{"compound": "HfMn3Pd12", "space_group": "P4/mmm", "method": "r²SCAN", "ΔH_f [eV atom⁻¹]": -0.50}
{"compound": "CaSe", "space_group": "P6_3/mmc", "method": "HSE", "ΔH_f [eV atom⁻¹]": -2.08, "experiment": "CaSe (B1, Fm-3m): formation enthalpy = -368.2 kJ/mol, or -1.908 eV/atom (298.15 K)"}
{"compound": "KNO2", "space_group": "Cm", "method": "rev-vdW-DF2", "ΔH_f [eV atom⁻¹]": -1.03, "experiment": "formation enthalpy = -370.2 kJ/mol (monoclinic, 298 K)"}
{"compound": "SrPrVO4", "space_group": "I4mm", "method": "HSE", "ΔH_f [eV atom⁻¹]": -3.07}
{"compound": "CaCuMn2O6", "space_group": "C2/m", "method": "r2SCAN+U", "ΔH_f [eV atom⁻¹]": -1.99}
{"compound": "Sr2Zn3As2O2", "space_group": "I4/mmm", "method": "r²SCAN", "ΔH_f [eV atom⁻¹]": -1.49}
{"compound": "Bi2CdO2Se2", "space_group": "P-4m2", "method": "r2SCAN+rVV10", "ΔH_f [eV atom⁻¹]": -0.99}
{"compound": "ordered Mg0.75Hg0.25Te", "space_group": "P-43m", "method": "HSEsol", "ΔH_f [eV atom⁻¹]": -0.82}
{"compound": "GeO8Ti3", "space_group": "I-42m", "method": "HSE", "ΔH_f [eV atom⁻¹]": -2.69}
{"compound": "BiMn2O6Sr", "space_group": "I4mm", "method": "r²SCAN", "ΔH_f [eV atom⁻¹]": -2.15}
{"compound": "α′-NaO5V2", "method": "r2SCAN+U", "ΔH_f [eV atom⁻¹]": -2.42}
{"compound": "BaGaGe", "space_group": "P6_3/mmc", "method": "r²SCAN", "ΔH_f [eV atom⁻¹]": -0.65}
{"compound": "CuIn2Pd5", "space_group": "P4/mmm", "method": "revTPSS", "ΔH_f [eV atom⁻¹]": -0.48}
{"compound": "HgNa2Se4Sn", "space_group": "I-4", "method": "r²SCAN", "ΔH_f [eV atom⁻¹]": -0.76}
{"compound": "Co4P4Sc3", "space_group": "Immm", "method": "GGA-PBEsol", "ΔH_f [eV atom⁻¹]": -1.20}
{"compound": "CuORb", "space_group": "I4/mmm", "method": "r2SCAN+U+rVV10", "ΔH_f [eV atom⁻¹]": -1.11}